Computed values

HSE06 on r²SCAN geometries gives an In atom (bonded to 6 O; 3.68 Å from the defect) at an O vacancy holding one H (charge -1; as H on metal; the missing O was bonded to 2 In and 1 Ga; nearest metals Ga at 1.6 Å, In at 1.7 Å, In at 2.4 Å, Zn at 3.3 Å and Zn at 3.7 Å) in a-In–Ga–Zn–O with cation ratio In:Ga:Zn = 5:1:6 (remark: such values missed their lab check, which had only other elements; a learned potential made the glass; it may ionize in a larger cell; metals trap two of the electrons, and in HSE06 such forms are almost never as stable as charge +1) a quadrupole coupling C_Q of ¹¹⁵In of -214 MHz. LAK on r²SCAN geometries gives an O atom (bonded to 3 Ga; 3.23 Å from the defect) at an O vacancy (charge 0; the missing O was bonded to 3 Ga; nearest metals Ga at 1.5 Å, Ga at 1.5 Å, Ga at 2.0 Å, Ga at 3.2 Å and Zn at 3.3 Å) in amorphous gallium zinc oxide with an atomic Ga:Zn ratio of 5:1 (remark: such values missed their lab check; a learned potential made the glass) a quadrupole coupling C_Q of ¹⁷O of 4.47 MHz. r²SCAN+rVV10 predicts that a single Pt atom adsorbed on the W(110) surface at a biaxial tensile strain of 3% has a distance to the nearest W atom (at its lowest site) of 2.52 Å, a height above the clean surface's outermost atom (at its lowest site) of 1.83 Å, a Bader charge (at its lowest site) of -0.85 e and a magnitude of its Hirshfeld spin moment (at its lowest site) of 0.00 μB. PBE0-D3(BJ)//ωB97X-D3(BJ) predicts that the gas-phase dissociative ionization e⁻ + Nb(tBu)Cl4 → Nb(tBu)Cl3 + Cl⁺ + 2 e⁻ (remark: not checked against measurements) has a thermochemical threshold energy at 0 K of 15.85 eV. RPBE//r²SCAN+rVV10 predicts that the reaction O-Y(MeCp)2* + H2O → O-Y(MeCp)(OH)* + MeCpH (co-reactant's ligand exchange; following O-H* + Y(MeCp)3 → O-Y(MeCp)2* + MeCpH; the grafted Y is bonded to one O and one OH of the surface) on hydroxylated (111) surface of bixbyite-type Y$_2$O$_3$, bearing 3.1 bridging OH groups per square nanometre (1.94 nm² cell) (remark: r2SCAN+rVV10 missed its lab check on barriers; the barrier may be largely the molecule's release from another site; the path ends above the lowest product, and the step's own rise may be far lower) has an overall barrier (largest rise from any state to a later one, desorption included) of 0.85 eV. ωB97X-D3(BJ) predicts that an intermediate in the formation of Mo(CH$_2$CHCH$_2$)$_3$Cl and CH$_3$CHCH$_2$ from Mo(CH$_2$CHCH$_2$)$_4$ and HCl by vapor-phase protonolysis (singlet, whose only reacting bonds are the old Mo-C and the new H-C) has a Mo-C distance (bond that the reaction breaks) of 2.32 Å, a Mo-C Mayer bond order (bond that the reaction breaks) of 1.30, a H-Cl distance (bond that the reaction breaks) of 2.37 Å, a H-Cl Mayer bond order (bond that the reaction breaks) of 0.18, a Mo-Cl distance (bond that the reaction forms) of 4.20 Å and a Mo-Cl Mayer bond order (bond that the reaction forms) of 0.03. r²SCAN on r²SCAN+rVV10 geometries predicts that reacted CH2 (turned into C2H5 (with CH3 from the slab, on Si)) on SiO$_2$(101) (α-cristobalite, OSiMe3: 2.4 nm⁻², OH: 2.4 nm⁻²) (coverage 0.61 per nm²) (remark: one of several forms of this termination; other products may be lower) has a shift of the vacuum level by the adsorbate (relative to the adsorbate-free surface) of 0.01 eV. PBEsol ΔSCF on r²SCAN+rVV10 geometries predicts that a surface Al atom (bonded to 3 O, and to C of the adsorbate; 0.4 Å above the adsorbate-free surface's top heavy atom) beside intact adsorbed AlMeCl2 on clean α-Al$_2$O$_3$(0001) surface (coverage 0.73 per nm²) (remark: its lab check passed, but had no case like this; its calibration, in a metal, may not carry over) has a core-level Al 2p3/2 binding energy (from the vacuum level of the adsorbate-free surface, calibrated to one measured line) of 78.91 eV. DFT (r2SCAN) gives an O atom (bonded to 3 Ga; 2.87 Å from the defect) at interstitial H (charge -1; as H on metal; nearest metals Ga at 1.6 Å, Ga at 2.3 Å, Ga at 2.4 Å, Ga at 2.9 Å and In at 3.2 Å) in amorphous indium gallium oxide with an atomic In:Ga ratio of 1:5 (remark: not checked against measurements; a learned potential made the glass; usually not the lowest form at this charge; without the cell's charged background, about 0.2 eV higher per unit of positive charge; with the core hole its sign may differ) an initial-state O 1s binding-energy shift (relative to its element's mean in the defect-free film) of -0.36 eV and an initial-state O 1s binding-energy shift (relative to the same atom without the defect) of -0.16 eV. rev-vdW-DF2 gives the Al$_2$Te$_3$/Al$_2$Te$_3$ bilayer with α-In$_2$Se$_3$-type layers, octahedral sides outward and stacking sequence AcBbA BcCaB (sites lettered from the bottom, anions in capitals) (remark: not checked against measurements) an electrostatic potential step (vacuum above minus below) of -18.3 mV, an interlayer shear mode of rigid layers of 11.7 cm-1, an interlayer breathing mode of rigid layers of 20.8 cm-1 and a mean electrostatic potential at the upper layer's atoms minus the lower's of -22.5 mV. r²SCAN on HSE06 geometries predicts that S incorporated on the N sublattice in wurtzite AlN (P6$_3$mc) (charge 0, spin 1/2, about Cs symmetry, nucleus: N with 4 Al at 1.86 to 1.90 Å, 1.88 Å from the atom with the most spin, mean of 2 alike) has a quadrupole coupling eQVzz/h of ¹⁴N of -0.47 MHz and a net spin on the atom (in its Voronoi cell) of 0.058 electrons. transition-state theory on r²SCAN+rVV10 gives the reaction O-Ti(OEt)3* + H2O → O-Ti(OH)(OEt)2* + EtOH (co-reactant's ligand exchange; following O-H* + Ti(OEt)4 → O-Ti(OEt)3* + EtOH; the grafted Ti is bonded to one O and one OH of the surface) on hydroxylated anatase TiO2(001), with 4.7 terminal OH per nm² (1.28 nm² cell) (remark: this method missed its lab check on barriers; the products lie above the transition state) a log10 of the rate constant of crossing the barrier in s⁻¹ (from the adsorbed state, 300 °C) of 7.7 and a log10 of the rate constant of crossing the barrier in s⁻¹ (from the adsorbed state, 400 °C) of 8.6. DFT (r2SCAN) gives F_O in amorphous In-Ga-Zn-O (In:Ga:Zn = 1:4:1) (charge +1, as a fluoride ion, with F bonded to Ga at 1.97 Å, Ga at 2.15 Å) (remark: a learned potential made the glass) a highest harmonic wavenumber of the defect's atoms, with the host held of 345 cm-1 and a Bader charge of that F of -0.81 e. LAK on r²SCAN geometries predicts that an H atom (of a hydroxyl; nearest O at 0.984 and 1.75 Å; its O has Zn at 1.92 Å (which has 4 O), In at 2.14 Å (4 O)) at interstitial H (charge -1; as a hydroxyl; nearest metals Zn at 2.4 Å, Zn at 2.4 Å, In at 2.6 Å, In at 2.7 Å and Zn at 2.7 Å) in amorphous indium zinc oxide with an atomic In:Zn ratio of 1:2 (remark: such values missed their lab check, which had only other elements; a learned potential made the glass; it may ionize in a larger cell; metals trap two of the electrons, and in HSE06 such forms are almost never as stable as charge +1; includes a lasting rearrangement of the glass) has a quadrupole coupling C_Q of ²H of 0.229 MHz and a field-gradient asymmetry η of 0.07. r²SCAN on r²SCAN+rVV10 geometries predicts that reacted AlMe3 (split into C2H7AlO (with OH from the slab, with no bond to the surface) and CH3 (on Si)) on Si$_{0.5}$Ge$_{0.5}$(100) with Si–OH and Ge–H on every dimer, alternating sides along the dimer row (coverage 0.82 per nm²) (remark: one random arrangement of the alloy; other products may be lower) has a shift of the vacuum level by the adsorbate (relative to the adsorbate-free surface) of 0.24 eV. HSE06 on r²SCAN geometries predicts that BeSe (F-43m) (in shear on (111) along [11-2], other stresses relaxed) (remark: the same calculation in r2SCAN missed its lab check; another distortion may set in much earlier) has an ideal shear strength (estimated at r2SCAN's peak strain) of 9.75 GPa. LAK on r²SCAN geometries predicts that an O atom (bonded to 1 In and 3 Zn; 3.00 Å from the defect) at an O vacancy (charge +2; the missing O was bonded to 2 In and 2 Zn; nearest metals Zn at 2.3 Å, In at 2.3 Å, In at 2.3 Å, Zn at 2.8 Å and Zn at 3.2 Å) in a-In–Ga–Zn–O with cation ratio In:Ga:Zn = 1:1:2 (remark: such values missed their lab check; a learned potential made the glass) has a quadrupole coupling C_Q of ¹⁷O of 0.95 MHz. r²SCAN+rVV10 predicts that Os/MgO(100) (single adatom, bare surface) (remark: this method missed its lab check on barriers; functionals disagree on its spin) has a hopping diffusion barrier in the easiest direction of 0.571 eV. HSE06 on r²SCAN+rVV10 geometries predicts that zb-GaN:Be,Ti with Be on 4.17% and Ti on 4.17% of cation sites (stress-free, one quasi-random Ga44Be2Ti2N48 cell) (remark: not checked against measurements) has an energy relative to the wurtzite phase of 26.9 meV per formula unit. HSE06-D3(BJ)//r²SCAN+rVV10 predicts that the etch step (*Ge)2(*GeH)GeH + N2O(g) → (*Ge)2GeH-O-*GeH + N2(g) (N2O inserting O into the Ge-Ge dimer bond) on germanium (100) surface in the 2×1 reconstruction with one hydrogen atom at each end of every dimer (1.28 nm² cell) (remark: r2SCAN+rVV10 missed its lab check on barriers; a lower path may exist) has an activation barrier (from the adsorbed state) of 1.85 eV, a transition-state energy (relative to the separated reactants) of 1.69 eV, a reverse barrier (from the adsorbed products) of 4.68 eV and an overall barrier (largest rise from any state to a later one, desorption included) of 1.85 eV. r²SCAN with HSE06 band edges predicts that Ba incorporated on the Te sublattice in alpha-O$_2$Te (remark: the host's gap may be too narrow; the carriers probably lie mostly on the host's atoms) has a transition level above valence band (0/-2) of 1.38 eV and a transition level below conduction band (0/-2) of 2.79 eV. HSE06 ΔSCF on r²SCAN+rVV10 geometries gives a C atom (in C9H21O3Ti; bonded to H, O and 2 C; C-O 1.43 Å, C-C 1.52 Å) of the adsorbed product of the step O-H* + Ti(OiPr)4 → O-Ti(OiPr)3* + iPrOH on hydroxylated w-ZnO(0001) with a bridging OH coverage of 5.6 nm⁻² (coverage 0.92 per nm²) (remark: its lab check passed, but had no case like this; the slab has an unscreened polarization field; the slab's own field lowers the top's lines by roughly 0.2 eV against the substrate's; the product may have lower forms) a core-level C 1s binding energy (from the vacuum level of the adsorbate-free surface, calibrated to one measured line) of 289.51 eV. r²SCAN+rVV10 predicts that the reaction Y-O + NH3 → Y-NH2 + H-O of one molecule with one Y-O bond in amorphous Y2Si2O7 (at one 2.26 Å bond picked for a low transition state and for a low product, with the attacked Y bonded to 8 O, and the leaving O to 1 Si and 2 Y at angles of 98° and 141° to the bond) (remark: this method missed its lab check on reaction energies; a learned potential made the glass; other bonds change too; the search is unsure in glasses with a metal; the attacked bond doesn't fully break) has a reaction energy (from the free gas and the empty glass, negative if favourable) of -0.60 eV. r²SCAN + T-matrix and Boltzmann transport predicts that interstitial Na in bixbyite In2O3 (Ia-3) (charge +1, no free-carrier scattering, 1e20 defects/cm³) (remark: this method missed its lab check on dopants that give free carriers; the defect's scattering is probably a little low) has a reduction of the lattice thermal conductivity at 300 K of 8.4 % and an added thermal resistivity at 300 K of 6.8 m K/kW. rev-vdW-DF2 gives SiHCl3 adsorbed on Si-terminated MnP-type RhSi(011) (axes b < a < c) precovered with 3.8 PF3 per nm² (1.58 nm² cell) a longest Cl-Si bond length within the adsorbate of 2.05 Å and a Si-H bond length within the adsorbate of 1.48 Å. RPBE predicts that a single copper adatom at an A-type step, with its square microfacet, on Ti(0001) (remark: the same calculation in r2SCAN+rVV10 missed its lab check on metal adatoms) has an adsorption energy at the step's foot, from the free atom (negative if bound) of -3.511 eV. DFT (r2SCAN) gives a Zn atom (bonded to 5 O; to 4 O without the defect; 2.44 Å from the defect) at interstitial H (charge -1; as a hydroxyl; nearest metals Zn at 2.4 Å, Ga at 2.6 Å, In at 2.7 Å, In at 2.8 Å and Ga at 3.0 Å) in a-In–Ga–Zn–O with cation ratio In:Ga:Zn = 2:3:1 (remark: not checked against measurements; a learned potential made the glass; it may ionize in a larger cell; metals trap two of the electrons, and in HSE06 such forms are almost never as stable as charge +1; without the cell's charged background, about 0.2 eV higher per unit of positive charge; with the core hole its sign may differ) an initial-state Zn 1s binding-energy shift (relative to its element's mean in the defect-free film) of 0.00 eV and an initial-state Zn 1s binding-energy shift (relative to the same atom without the defect) of 0.01 eV. r²SCAN on HSE06 geometries predicts that Au on Si's site next to Se on Si's site in diamond cubic Si (Fd-3m) (charge +2, spin 1/2, about Cs symmetry, nucleus: Se with 3 Si at 2.43 Å and 1 Au at 2.71 Å, part of the defect, 4.18 Å from the atom with the most spin) has a net spin on the atom (in its Voronoi cell) of 0.008 electrons. r²SCAN on r²SCAN+rVV10 geometries gives a Cl atom (bonded to In of the surface) of the adsorbed product of the step TiCl4 → TiCl3* + Cl* on clean (110) surface of InAs (coverage 0.64 per nm²) (remark: the product may have lower forms) a Bader charge of Cl (ground state) of -0.63 e, a Bader charge of Cl (with the core hole, counting its charge) of 0.05 e and an adsorbate's gain of Bader electrons with the core hole (which overstates the charge transfer) of 0.25. CCSD(T)//ωB97X-D3(BJ) gives the gas-phase dissociative electron attachment e⁻ + CrO2Et2 → Cr(O)Et2⁻ + O (remark: not checked against measurements; a large triples correction) a thermochemical threshold energy at 0 K of 4.31 eV. PBEsol ΔSCF on r²SCAN geometries gives a complex of Se incorporated on the As sublattice and Cu incorporated on the Ga sublattice in cubic AsGa (charge -1, atom: As with 1 Cu at 2.35 Å and 3 Ga at 2.42 to 2.43 Å, 2.4 Å from the defect) (remark: such values missed their lab check; one k-point can split like atoms by about 0.3 eV) a core-level As 3d binding-energy shift (relative to the perfect crystal) of -0.62 eV. RPBE predicts that intermetallic CuPd (Pm$\bar{3}$m) (in tension along [111], other stresses relaxed) (remark: the same calculation in r2SCAN missed its lab check; in r2SCAN an instability sets in before the peak) has an ideal tensile strength (first peak of the true stress) of 14.4 GPa.